DFT results

Within BEEF-vdW, Zn₅Ni₄Ir(110) in P4/mmm, tetragonal (t_film = 4.1 Å) is found to have a work function φ of 4.7 eV.

Within MS-B86bl, In₅S₇(110) in C2/m, monoclinic (t_film = 10.8 Å) is found to have a work function φ of 5.2 eV.

Within HSE, a (100) thin film of FeHf₄ (film thickness ~12 Å) (remark: doubtful) is found to have a work function φ of 3.6 eV.

Within GGA-PBEsol, the (001) surface of Zr2MoGe6 in C222 (6.9 Å film) is found to have a work function φ of 3.7 eV.

Within vdW-DF2, a sheet of InGaSSe2 in R3m (3 layers) (remark: doubtful) is found to have a work function φ of 4.8 eV.

Zn₃Sr(100) in Pmmn, orthorhombic (t_film = 10.7 Å) was studied in HSE, where its work function φ equals 3.5 eV.

Within WC, a (110) thin film of GaGe₂Bi (about 8 Å thick, with antimony in place of the outermost bismuth) is found to have a work function φ of 4.4 eV.

A (001) film of TiIn (about 10 Å thick ({10-10} on the underlying hexagonal axes), with Cd for the outermost In) was studied in GGA-PBEsol, where its work function φ equals 4.3 eV.

A (100) thin film of PbAu₂Y₂ (about 8 Å thick, with cadmium in place of the outermost gold) was studied in rev-vdW-DF2, where its work function φ equals 3.7 eV.

IrLaSb(10-10) in P-62m, hexagonal (t_film = 19.4 Å) was studied in optB88-vdW, where its work function φ equals 2.4 eV.

A (100) film of IrZn8 (about 8 Å thick ({110} on the underlying cubic axes), with Cd for the outermost Zn) was studied in optPBE-vdW, where its work function φ equals 4.2 eV.

Within HSE, SnNbTa(110) in I4mm, tetragonal (t_film = 12.4 Å) is found to have a work function φ of 4.3 eV.